α-AlF$_3$ (01$\bar{1}$2) surface with one additional AlF$_3$ unit on it, reaction AlCl2* + F* → AlFCl2(g) at the added Al atom (originally bonded to 5 F), 1.92 nm² supercell | HSE06-D3(BJ)//r2SCAN+rVV10 (remark: not checked against measurements; a state may be metastable) | ΔE$_{des}$ of the etch product 2.91 eV
fluorinated α-Al$_2$O$_3$(0001) with 10.2 F/nm², reaction AlCl2* + F* → Al vacancy + AlFCl2(g) at a top Al atom (originally bonded to 3 F and 3 O), rebuilt surface structure, A$_{cell}$ = 1.37 nm² | ωB97M-V//r2SCAN+rVV10 (remark: not checked against measurements; a state may be metastable; the starting site has a lower form; the surface has many rebuilt forms, and lower ones may exist) | ΔE$_{des}$ of the etch product 4.67 eV
amorphous-phase HfO$_2$, θ(F) = 6.7 nm⁻², reaction Hf(OCH3)2* + 2 F* → Hf vacancy + HfF2(OCH3)2(g) at a top Hf atom (originally bonded to 5 F and 1 O), 1.19 nm² supercell | rev-vdW-DF2//r2SCAN+rVV10 (remark: not checked against measurements; one patch of a glass that a learned potential made; the surface is metastable, as it has a lower form) | ΔE$_{des}$ of the etch product 4.10 eV